RbZnP (P-6m2); PBEsol; mean atomic volume: 25.5 Å³ per atom
PtZrS4 (P2/m, no. 10); MACE-MPA-0+D3(BJ) (machine-learned potential); mean atomic volume: 20.3 Å³ per atom
FeGe2 (I4/mcm); r²SCAN; mean atomic volume: 14.4 Å³ per atom
AlCo4Hf3 (R-3m, no. 166); PET-OMat-S (machine-learned potential); mean atomic volume: 14.8 Å³ per atom